an O vacancy with added 2 F near the interface of amorphous Al2O3 on bixbyite In2O3(001), 0.0 Å into the bixbyite In2O3 from interface 1 | r²SCAN (remark: one site in one model; not checked against measurements) | EB (positive = exothermic binding) from 2 atomic F, same charge 0 on both sides of the reaction 10.75 eV | binding energy (positive if bound) relative to 2 free F atoms (Fermi level at the VBM of bixbyite In2O3) 7.79 eV | binding energy (positive if bound) relative to 2 free F atoms (Fermi level at mid-gap of bixbyite In2O3) 9.45 eV | binding energy (positive if bound) relative to 2 free F atoms (Fermi level at the CBM of bixbyite In2O3) 10.75 eV
complex of one oxygen vacancy and 2 fluorine atoms near the a-SiO2/a-InGaZnO4 interface, 3.3 Å deep in a-InGaZnO4, measured from interface 1 | HSE06 (remark: one site in one model; includes a wider rearrangement of the stack; a lower structure may be missing; not checked against measurements) | total binding energy with respect to 2 isolated F atoms (positive = stable), Fermi level at the a-InGaZnO4 valence band edge 3.20 eV | −ΔE for the capture of 2 free F atoms, EF at midgap of a-InGaZnO4 5.82 eV | Eb relative to 2 free F atoms (positive if bound), EF at the CBM of a-InGaZnO4 8.45 eV
S vacancy with added 2 F near the interface of amorphous SiO2 on monolayer MoS2, 1.5 Å from interface 1 in monolayer MoS2 | HSE06+D3(BJ) (remark: one site in one model; not checked against measurements) | EB (positive = exothermic binding) from 2 atomic F, same charge +1 on both sides of the reaction 6.77 eV | binding energy (positive if bound) relative to 2 free F atoms (Fermi level at the VBM of monolayer MoS2) 6.99 eV
complex of one oxygen vacancy and 2 fluorine atoms near the a-HfO2/a-InGa3Zn2O8 interface, 1.0 Å deep in a-HfO2, measured from interface 1 | r²SCAN (remark: one site in one model; not checked against measurements) | EB (positive = exothermic binding) from 2 atomic F, same charge +1 on both sides of the reaction 9.98 eV | EB (positive = exothermic binding) from 2 atomic F, same charge 0 on both sides of the reaction 13.42 eV
complex of one oxygen vacancy and 2 fluorine atoms near the a-Al2O3/a-SiO2 interface, 1.2 Å deep in a-Al2O3, measured from interface 1 | HISS (remark: one site in one model; a nearby site is lower; a lower state of another sort isn't counted; includes a wider rearrangement of the stack; a lower structure may be missing; not checked against measurements) | total binding energy with respect to 2 isolated F atoms (positive = stable), Fermi level at the a-Al2O3 valence band edge 4.85 eV | −ΔE for the capture of 2 free F atoms, EF at midgap of a-Al2O3 11.35 eV
complex of one oxygen vacancy and 2 fluorine atoms near the a-Al2O3/a-InGaZn4O7 interface, 1.0 Å deep in a-InGaZn4O7, measured from interface 1 | HSE06 (remark: one site in one model; a lower structure may be missing; not checked against measurements) | total binding energy with respect to 2 isolated F atoms (positive = stable), Fermi level at the a-InGaZn4O7 valence band edge 4.14 eV | −ΔE for the capture of 2 free F atoms, EF at midgap of a-InGaZn4O7 6.61 eV | Eb relative to 2 free F atoms (positive if bound), EF at the CBM of a-InGaZn4O7 9.08 eV
complex of one oxygen vacancy and 2 fluorine atoms near the a-Al2O3/a-In3GaZn2O8 interface, 5.2 Å deep in a-Al2O3, measured from interface 1 | HISS (remark: one site in one model; a nearby site is lower; a lower state of another sort isn't counted; a lower structure may be missing; not checked against measurements) | total binding energy with respect to 2 isolated F atoms (positive = stable), Fermi level at the a-In3GaZn2O8 valence band edge 3.99 eV | −ΔE for the capture of 2 free F atoms, EF at midgap of a-In3GaZn2O8 7.17 eV | Eb relative to 2 free F atoms (positive if bound), EF at the CBM of a-In3GaZn2O8 10.36 eV
complex of one oxygen vacancy and 2 fluorine atoms near the a-HfO2/a-InGaZn4O7 interface, 2.7 Å deep in a-InGaZn4O7, measured from interface 1 | r²SCAN (remark: one site in one model; includes a wider rearrangement of the stack; not checked against measurements) | EB (positive = exothermic binding) from 2 atomic F, same charge 0 on both sides of the reaction 10.08 eV